Simulation summary

formula & space group & case & method & remark & result \\
\hline
NaFeO2 & C2/m & +2.4% biaxial strain in the (100) plane & DFT-PBE & - & maximum distance from Na to its first-shell neighbors 2.469 Å; ε$_{⊥}$ (normal to the (100) plane) -1.674 % \\
MnN$_{2}$Na$_{4}$S & P4/mmm, #123 & at 6 GPa & DFT-r2SCAN & doubtful & maximum distance from Na to its first-shell neighbors 2.414 Å \\
Na3ScAs2 & Cmmm & at 2 GPa & DFT-PBEsol & - & maximum distance from Na to its first-shell neighbors 2.870 Å; relative change in volume ΔV/V$_{0}$ -6.380 % \\
Na$_{4}$O$_{8}$SSe & F222, #22 & - & DFT-r2SCAN & - & maximum distance from Na to its first-shell neighbors 2.545 Å \\
monoclinic HNaO & P2$_{1}$/m, #11 & +3% uniaxial strain along [010] & DFT-PBEsol & - & maximum distance from Na to its first-shell neighbors 2.796 Å; average transverse strain -0.617 % \\
alpha-NaO$_{3}$V & - & -1% biaxial strain in the (001) plane & DFT-PBE & - & maximum distance from Na to its first-shell neighbors 2.675 Å; ε$_{⊥}$ (normal to the (001) plane) 0.452 % \\
Na2FBr & Pmmn & -2.4% biaxial strain in the (100) plane & DFT-PBE & - & maximum distance from Na to its first-shell neighbors 2.486 Å; ε$_{⊥}$ (normal to the (100) plane) 1.192 % \\
T1-phase NaNbO3 & Cmcm & -4.5% biaxial strain in the (001) plane & DFT-PBEsol & - & maximum distance from Na to its first-shell neighbors 2.977 Å; ε$_{⊥}$ (normal to the (001) plane) 2.251 % \\
Co$_{2}$LiNaO$_{4}$ & Pmm2, #25 & -0.8% uniaxial strain along [001] & DFT-PBEsol & - & maximum distance from Na to its first-shell neighbors 2.302 Å; average transverse strain 0.149 % \\
orthorhombic perovskite F$_{3}$NaZn & - & +1.5% biaxial strain in the (001) plane & DFT-r2SCAN & - & maximum distance from Na to its first-shell neighbors 2.767 Å; ε$_{⊥}$ (normal to the (001) plane) -1.398 % \\
Na$_{2}$Se$_{5}$Si$_{2}$ & Cmcm, #63 & -2.25% biaxial strain in the (100) plane & DFT-PBEsol & - & maximum distance from Na to its first-shell neighbors 3.114 Å; ε$_{⊥}$ (normal to the (100) plane) 1.885 % \\
NaYZr2O6 & Amm2 & at 1.5 GPa & DFT-PBE & - & maximum distance from Na to its first-shell neighbors 2.412 Å; relative change in volume ΔV/V$_{0}$ -1.211 % \\